Calculated properties

According to r2SCAN+rVV10, a neutral Te-site vacancy in AgCuIn2Te2Se2 [C2] has a total magnetic moment change ΔM upon vacancy formation of 0.00 μ_B.

At the r2SCAN level, a neutral Si-site vacancy in Si19C20 [P31m] shows a total magnetic moment change ΔM upon vacancy formation of 0.00 μ_B.

According to r2SCAN, a neutral Fe-site vacancy in full-Heusler Fe2VAl has a total magnetic moment change ΔM upon vacancy formation of 0.00 μ_B.

According to r2SCAN, a neutral In vacancy in tetragonal TlInTe2 [I4/mcm] has a total magnetic moment change ΔM upon vacancy formation of 0.72 μ_B.

According to r2SCAN+rVV10, a neutral Mg-site vacancy in CuMg2N2 (copper magnesium nitride) [I4/mmm] has a total magnetic moment change ΔM upon vacancy formation of 0.41 μ_B.

At the r2SCAN level, a neutral O vacancy in BaSr3Mn2Ti2O12 [P-4m2] shows a total magnetic moment change ΔM upon vacancy formation of 1.19 μ_B.

At the PBEsol level, a neutral N-site vacancy in KScZr2N4 (potassium scandium zirconium nitride) [R-3m] shows a total magnetic moment change ΔM upon vacancy formation of 0.00 μ_B.

According to r2SCAN, a neutral N vacancy in Li17Zn15N16 [I-43m] has a total magnetic moment change ΔM upon vacancy formation of 0.00 μ_B.

At the r2SCAN+U level, a neutral O vacancy in K2MnAs2O7 [P-421m] shows a total magnetic moment change ΔM upon vacancy formation of 0.00 μ_B.

According to r2SCAN, a neutral S-site vacancy in Zn15Co16TiS32 (zinc cobalt titanium sulfide) [P-4] has a total magnetic moment change ΔM upon vacancy formation of -2 μ_B.

According to r2SCAN, a neutral Dy vacancy in DyRuSi2 [Cmcm] (remark: 4f moments left out) has a total magnetic moment change ΔM upon vacancy formation of 0.00 μ_B.

At the r2SCAN level, a neutral Pt-site vacancy in intermetallic Pt8Al [P-31m] shows a total magnetic moment change ΔM upon vacancy formation of 0.00 μ_B.

According to r2SCAN, a neutral Ir vacancy in Ir3Si2 [P-3m1] has a total magnetic moment change ΔM upon vacancy formation of 0.00 μ_B.

According to r2SCAN+U, a neutral O-site vacancy in NiThO3 (nickel thorium oxide) [Pnma] has a total magnetic moment change ΔM upon vacancy formation of 0.00 μ_B.

According to r2SCAN, a neutral O-site vacancy in Ag3HgRu4O12 (silver mercury ruthenium oxide) [C2/m] has a total magnetic moment change ΔM upon vacancy formation of 0.05 μ_B.

At the r2SCAN level, a neutral O-site vacancy in HgTa2O6 (mercury tantalum oxide) [Pbcn] shows a total magnetic moment change ΔM upon vacancy formation of 0.00 μ_B.

At the r2SCAN level, a neutral Cd-site vacancy in Rb2CdO2 (rubidium cadmium oxide) [I4/mmm] shows a total magnetic moment change ΔM upon vacancy formation of 0.00 μ_B.

At the r2SCAN level, a neutral Cu-site vacancy in intermetallic NiCu7Al6 [R-3m] shows a total magnetic moment change ΔM upon vacancy formation of 0.00 μ_B.

According to r2SCAN, a neutral C-site vacancy in ThCr4C4 (thorium chromium carbide) [I4/m] has a total magnetic moment change ΔM upon vacancy formation of 1.8 μ_B.

At the r2SCAN level, a neutral C-site vacancy in Mo3CrC4 (molybdenum chromium carbide) [P-6m2] shows a total magnetic moment change ΔM upon vacancy formation of 1.36 μ_B.

At the r2SCAN level, a neutral Ir-site vacancy in Ir19Al16Si26 (iridium aluminum silicide) [I4/mmm] shows a total magnetic moment change ΔM upon vacancy formation of 0.00 μ_B.

At the r2SCAN+rVV10 level, a neutral Zn-site vacancy in Rb2CdZnH2Te2 [Pna21] shows a total magnetic moment change ΔM upon vacancy formation of 0.00 μ_B.

According to r2SCAN, a neutral O vacancy in Si5O(AsO4)6 [R-3] has a total magnetic moment change ΔM upon vacancy formation of 0.00 μ_B.

According to r2SCAN, a neutral O-site vacancy in WAs2O7 [P1] has a total magnetic moment change ΔM upon vacancy formation of 0.00 μ_B.

At the r2SCAN level, a neutral O-site vacancy in Li2Al2W3TeO16 [P2] shows a total magnetic moment change ΔM upon vacancy formation of 0.00 μ_B.

At the r2SCAN level, a neutral N-site vacancy in Li24Hf12AsN23 [P31m] shows a total magnetic moment change ΔM upon vacancy formation of 0.00 μ_B.

According to r2SCAN, a neutral O-site vacancy in BaZrTeO6 [P312] has a total magnetic moment change ΔM upon vacancy formation of 0.00 μ_B.

At the r2SCAN level, a neutral N vacancy in Be2AlSi2N5 [P21] shows a total magnetic moment change ΔM upon vacancy formation of 1 μ_B.

At the r2SCAN level, a neutral Dy vacancy in Dy2Ru2GaSi3 [Amm2] (remark: 4f moments left out) shows a total magnetic moment change ΔM upon vacancy formation of 0.00 μ_B.

According to r2SCAN, a neutral Nb vacancy in Ta2NbW5Os [C2/m] has a total magnetic moment change ΔM upon vacancy formation of 0.00 μ_B.

At the r2SCAN level, a neutral N-site vacancy in Ti2W7N10 (titanium tungsten nitride) [P4/mmm] shows a total magnetic moment change ΔM upon vacancy formation of 0.00 μ_B.

At the r2SCAN+U level, a neutral Ni vacancy in Ni19FeO20 [C2/c] shows a total magnetic moment change ΔM upon vacancy formation of 0.00 μ_B.